{"formula": "NbVO4", "sg": "Imm2", "case": "neutral missing oxygen atom (next to 1 Nb and 2 V), simulation box of 24 atoms", "xc": "PBEsol", "density of states N(E) averaged over approximately EF ± 0.4 eV [states/eV per atom]": 0.333, "near-EF spin polarization [%]": 60.13, "total magnetic moment per cell [μB]": 7.886, "largest local magnetic moment (spin contribution) [μB]": 1.166}
{"formula": "ordered In0.5Al0.25Ga0.25S0.5Te0.5", "sg": "C2", "xc": "PBEsol", "cell volume per atom [Å³ per atom]": 26.9}
{"formula": "CdNa2Cl4", "sg": "Pbam", "case": "(010) slab, 5.9 Å thick film", "xc": "BLYP", "calculated minimum direct band gap [eV]": 3.728}
{"formula": "AlYO3", "sg": "R32", "case": "neutral yttrium self-interstitial, simulation box of 40 atoms", "xc": "LDA", "total magnetic moment per cell [μB]": 1, "largest local magnetic moment (spin contribution) [μB]": 0.304}
{"formula": "Hg2CdS3", "sg": "P3m1", "case": "(11-20) slab, 8.5 Å thick film", "xc": "AM05", "E_vac − E_CBM [eV]": 4.73}
{"formula": "Al2GaAs2Sb", "sg": "P3m1", "case": "neutral missing gallium atom, simulation box of 24 atoms", "xc": "r2SCAN+D3(BJ)", "calculated largest energy gap near the Fermi level [eV]": 0.701, "calculated energy of the lowest unoccupied state relative to the highest occupied state [eV]": 0.000}
{"formula": "vulcanite (CuTe)", "case": "2D slab, 1 ML", "xc": "PBE+D3(BJ)", "density of states N(E) averaged over approximately EF ± 0.2 eV [states/eV per atom]": 0.317}
{"formula": "MoWN", "sg": "R3m", "case": "(11-20) slab, 4.3 Å thick film", "xc": "PET-MAD-S 1.6 (machine-learned potential)", "γ_surf [J/m²]": 3.18}
{"formula": "tistarite (Ti2O3)", "xc": "PBEsol", "a-axis lattice constant [Å]": 5.043, "c-axis lattice parameter [Å]": 13.88, "ρ_calc [g/cm^3]": 4.683, "average nearest-neighbour interatomic distance [Å]": 2.000, "minimum nearest-neighbour distance [Å]": 2.000, "observed": "a = 5.14, c = 13.58 Å (D5_1 type (corundum)), density = 4.6 g/cm³ (trigonal)"}
{"formula": "GeSi5C5Sn", "sg": "Cm", "xc": "PBE", "density of states N(E) averaged over approximately EF ± 0.4 eV [states/eV per atom]": 0.093}
{"formula": "AlInB4N6", "sg": "Cm", "xc": "PBE", "average bond length from Al to its 3 closest atoms [Å]": 1.811, "average bond length from In to its 3 closest atoms [Å]": 2.192}
{"formula": "In4Au3AgN4I4", "sg": "C2", "xc": "PBE+D3(BJ)", "enthalpy of formation [eV atom⁻¹]": 0.09}
{"formula": "Sn2Te3Se", "sg": "Cm", "xc": "r2SCAN", "density of states N(E) averaged over approximately EF ± 0.4 eV [states/eV per atom]": 0.454}
{"formula": "AlGaMg3O6", "sg": "R3m", "case": "chlorine atom occupying an oxygen lattice site (site 4 of 6), 1 of 24 replaced", "xc": "r2SCAN", "remark": "doubtful: it includes the strain energy of another functional's geometry", "substitutional energy [eV]": 7.73}
{"formula": "ordered Sn0.25Si0.25Ge0.5", "sg": "R3m", "case": "neutral missing germanium atom (next to 1 Si and 3 Sn), simulation box of 28 atoms", "xc": "PBE", "mean radial displacement of the defect's first coordination shell (positive outward) [Å]": -0.426, "maximum host-atom displacement [Å]": 0.510}
{"formula": "BiSbTe3", "sg": "Cm", "xc": "PET-MAD-S 1.6+D3(BJ) (machine-learned potential)", "min. optical phonon freq. at Γ (imag. as negative) [cm-1]": 36.09}
{"formula": "VCuLi2S4", "sg": "P-42m", "xc": "BLYP", "directionally averaged hole effective mass (harmonic mean) [m₀]": 1.803}
{"formula": "Ti2AgIn", "sg": "P4mm", "xc": "revPBE", "density of states N(E) averaged over approximately EF ± 0.2 eV [states/eV per atom]": 0.984, "mean carrier speed at the Fermi energy [10⁵ m/s]": 2.594}
{"formula": "LaLuO3", "case": "(11-20) film, about 8 Å thick (on the ordered crystal's own axes)", "xc": "PBE", "calculated VBM–CBM gap [eV]": 2.80}
{"formula": "CuLaOS", "sg": "P4/nmm", "case": "(100) slab, 6.0 Å thick film", "xc": "PBE+D3(BJ)", "remark": "doubtful: it includes the strain energy of another functional's geometry", "γ_surf [J/m²]": 1.15}
{"formula": "BaPtSi3", "sg": "I4mm", "xc": "LDA", "remark": "doubtful: it includes the strain energy of another functional's geometry", "enthalpy of formation [eV atom⁻¹]": -0.75}
{"formula": "ordered Nb0.5Ta0.5C", "sg": "P4/mmm", "case": "(110) slab, 11.1 Å thick film", "xc": "revPBE", "remark": "doubtful: it includes the strain energy of another functional's geometry", "γ_surf [J/m²]": 1.29}
{"formula": "Ge3Si2C", "sg": "P3m1", "case": "gallium atom occupying a silicon lattice site (next to 4 Ge), 1 of 8 replaced", "xc": "GFN1-xTB (tight binding)", "density of states N(E) averaged over approximately EF ± 0.4 eV [states/eV per atom]": 0.165}
{"formula": "Ni2Pd", "sg": "C2/c", "case": "(001) slab, 6.3 Å thick film", "xc": "vdW-DF", "remark": "doubtful: it includes the strain energy of another functional's geometry", "γ_surf [J/m²]": 1.50}
{"formula": "CrMoW2N4", "sg": "Cm", "case": "(010) slab, 5.7 Å thick film", "xc": "r2SCAN", "remark": "doubtful: it includes the strain energy of another functional's geometry", "γ_surf [J/m²]": 2.24}
{"formula": "h-MgO", "sg": "P63/mmc", "case": "(0001) surface, 8.5 Å film", "xc": "PBE", "γ_surf [J/m²]": 0.78, "observed": "MgO (phase not stated): surface energy = 1.2 J/m² (single crystal, 77 K, approximate mean effective surface energy to initiate cleavage, pre-cracked and tested at -196 C, double-cantilever beam cleavage)"}
{"formula": "ordered TaAs0.5P0.5", "sg": "Imm2", "xc": "PBEsol", "remark": "doubtful: it includes the strain energy of another functional's geometry", "enthalpy of formation [eV atom⁻¹]": -0.79}
{"formula": "SnO", "sg": "Pmn2_1", "case": "2D slab, 4 ML", "xc": "r2SCAN+rVV10", "E_vac − E_CBM [eV]": 3.31, "observed": "SnO (P4/nmm): electron affinity = 3.8 eV (printed film about 4 nm thick, UPS)"}
{"formula": "BN", "case": "sulfur atom occupying a nitrogen lattice site in a sheet, 1 of 16 replaced", "xc": "r2SCAN+D3(BJ)", "calculated largest energy gap near the Fermi level [eV]": 3.120, "calculated energy of the lowest unoccupied state relative to the highest occupied state [eV]": 0.919}
{"formula": "Sb2Se2Te", "sg": "C2/m", "xc": "PBE+D3(BJ)", "a-axis lattice constant [Å]": 7.124, "b-axis length [Å]": 4.111, "c-axis lattice parameter [Å]": 9.830, "ρ_calc [g/cm^3]": 6.288, "average nearest-neighbour interatomic distance [Å]": 2.879, "average bond length from Se to its 3 closest atoms [Å]": 2.816}
{"formula": "theta-Al2O3", "case": "(100) slab, 5.7 Å thick film", "xc": "PBE+D3(BJ)", "calculated minimum direct band gap [eV]": 4.502, "observed": "bulk Al2O3 (α, R-3c): band gap = 8.7 eV (single crystal)"}
{"formula": "FeLiP", "sg": "P4/nmm", "case": "neutral missing iron atom, 24-atom host supercell, chemical potentials taken from the elemental phases", "xc": "vdW-DF-C09", "E_f [eV]": 1.56}